[r2SCAN+rVV10] CHF3 on hydroxylated monoclinic HfO2(001) with 7.6 bridging OH per nm², undissociated, 0.95 molecules/nm²: length of the shortest adsorbate-to-surface F-Hf bond = 2.59 Å, maximum change in C–F bond length upon adsorption = 0.040 Å, maximum change in C–H bond length upon adsorption = -0.004 Å